EuZn2Sn2 in P21/m
functional: r2SCAN
net magnetic moment: 0.00 μB/atom

UAl2Si in P4/mmm
functional: r2SCAN
net magnetic moment: 0.00 μB/atom

LiCoCl3 in P21/m
functional: r2SCAN+U+rVV10
net magnetic moment: 0.00 μB/atom

PuCuRbTeSe2 in P21/m
functional: r2SCAN+rVV10
net magnetic moment: 0.72 μB/atom

LaAm3N4 in Cmmm
functional: r2SCAN
net magnetic moment: 2.25 μB/atom

V2Ni8Ge in C2/m
functional: r2SCAN
net magnetic moment: 0.00 μB/atom

Sr3CaV4O12 in P2/m
functional: r2SCAN+U
net magnetic moment: 0.00 μB/atom

CaCo4As2 in P42/mnm
functional: r2SCAN
net magnetic moment: 0.94 μB/atom